Computed values

* Ti-alloyed polar Pca2₁ HfO₂ with Ti on 6.25% of cation sites, (001)-oriented film at +2% epitaxial strain, biaxial, one Hf₃₀Ti₂O₆₄ special quasirandom structure, uniform switching through the Pbcm phase, oxygen ions passing through the cation planes: DFT-r2SCAN (remark: not checked against measurements) polarization switching barrier 190.1 meV per formula unit, ΔE between final and initial polarization states, E_final − E_initial, with dopants kept on their original sites 0.1 meV per formula unit, switched charge density along c divided by two (P_s) 77.4 μC cm⁻²